Simulation summary

When a surface Cl atom (bonded to Si, and to Al of the adsorbate; 0.2 Å below the adsorbate-free surface's top heavy atom) beside intact adsorbed AlHMe2 on Si(100)-(2×1), with one Cl on each dimer atom (coverage 0.85 per nm²) is calculated with HSE06 ΔSCF on r2SCAN+rVV10 geometries (remark: its lab check passed, but had no case like this; at best metastable, as a reacted form is lower), the binding energy E_b of the chlorine 2p3/2 level with respect to the vacuum level of the surface without adsorbates (calibrated to one measured line) is 205.13 eV.